Crystal; Space group; Case; Method; Remark; Result
carbon; No. 227; C–C defect pair (C_i–C_i), minimum-energy configuration at every charge state; HSE06; a charge isn't stable at this strain; "formation energy shift for q = +1 at EF = EV under -2% in-plane biaxial strain on (001), energetically preferred orientation 1833 meV; formation energy shift for q = +1 at EF = EV under +2% in-plane biaxial strain on (001), energetically preferred orientation -1730 meV"
diamond cubic silicon; -; interstitial Os atom (Os_i), minimum-energy configuration at every charge state; HSE06; a charge isn't stable at this strain; "formation energy shift for q = +2 at EF = EV under -2% in-plane biaxial strain on (001), energetically preferred orientation 229 meV; formation energy shift for q = +2 at EF = EV under +2% in-plane biaxial strain on (001), energetically preferred orientation 302 meV; strain-induced shift in formation energy for the lowest-energy defect orientation, uniaxial stress along [110], -1% strain, q = +2, EF = E_VBM 154 meV; strain-induced shift in formation energy for the lowest-energy defect orientation, uniaxial stress along [110], +1% strain, q = +2, EF = E_VBM 69 meV"
β-silicon carbide; -; B–B defect pair (BSi–BSi), minimum-energy configuration at every charge state; HSE06; "a charge isn't stable at this strain; not checked against measurements"; formation energy shift for q = -1 at EF = EV under -2% in-plane biaxial strain on (001), energetically preferred orientation -538 meV
zinc-blende Si0.5Ge0.5; No. 216; Si-site Y (YSi), ordered phase of the alloy, minimum-energy defect configuration at each q; HSE06; "it may have changed its form; not checked against measurements"; "formation energy shift for q = 0 under -2% in-plane biaxial strain on (001), energetically preferred orientation 141 meV; formation energy shift for q = 0 under +2% in-plane biaxial strain on (001), energetically preferred orientation -307 meV; change in defect formation energy at -1% strain under uniaxial stress along [110] for charge state 0, most favorable orientation 22 meV"
zinc-blende boron arsenide; -; vacancy–H defect pair (V_B–H_i), minimum-energy configuration at every charge state; HSE06; "it may have changed its form; not checked against measurements"; "formation energy shift for q = -2 at EF = EV under -2% in-plane biaxial strain on (001), energetically preferred orientation -229 meV; strain-induced shift in formation energy for the lowest-energy defect orientation, uniaxial stress along [110], -1% strain, q = -2, EF = E_VBM -160 meV"
c-boron nitride; -; vacancy–H defect pair (V_N–H_i), minimum-energy configuration at every charge state; HSE06; "it may have changed its form; not checked against measurements"; formation energy shift for q = +1 at EF = EV under -2% in-plane biaxial strain on (001), energetically preferred orientation 54 meV